Calculated properties

Formula & Case & Functional & BE(Pt 4f7/2) relative to the Fermi edge with single-line experimental calibration [eV] & XPS chemical shift of Pt 4f7/2 from the substrate component [eV] \\
\hline
clean (111) surface of platinum & surface Pt atom (bonded to H and 9 Pt; level with the adsorbate-free surface's top heavy atom; one of 3 alike) beside adsorbed atomic H, surface coverage 0.94 nm⁻² & RPBE ΔSCF on r2SCAN+rVV10 geometries & 70.83 & -0.24 \\